CdCuO2 (space group C2/m), temperature: 300 by r2SCAN+U (remark: without scattering by spins) → largest principal value of the r2SCAN+U BTE lattice thermal conductivity tensor at 300 K 16.42 W m⁻¹ K⁻¹, directionally averaged isotopically pure lattice thermal conductivity κ_lat at 300 K from the Boltzmann transport equation with r²SCAN+U 12.29 W m⁻¹ K⁻¹, BTE-calculated LTC along the a axis at 300 K using r2SCAN+U 9.26 W m⁻¹ K⁻¹, b-axis lattice thermal conductivity κl at T = 300 K from Boltzmann transport theory at the r²SCAN+U level 16.42 W m⁻¹ K⁻¹, lattice thermal conductivity along the c axis at 300 K (BTE, r2SCAN+U) 9.55 W m⁻¹ K⁻¹